First-principles data

Formula & Space group & System & Functional & Energy of substitution [eV] \\
\hline
Ge3Si10Sn & R3m & phosphorus at the silicon position (site 7 of 10), 1/30 substitution & PET-OMAD-S (machine-learned potential) & 0.3 \\